First-principles data

[PBEsol] Mg2 O3 Zn1 in #131, In_Zn, 1/4 substitution (remark: doubtful): net spin magnetisation per cell = 0.148 μB, largest single-site spin moment (m_max) = 0.009 μB
[PET-OMat-S (machine-learned potential)] Ru1 V7 in #139: bulk elastic modulus = 196 GPa
[r2SCAN] Ag1 La2 Pd4 Si3 in #115, Li_Pd (site 2 of 3), 1/16 substitution: substitutional energy = 1.1 eV
[r2SCAN+rVV10] RuIr7 in Fm-3m, Pt substituting for Ir (next to 12 Ir), 1 in 28: mean density of states in a window of roughly ±0.4 eV centred on EF = 0.907 states/eV per atom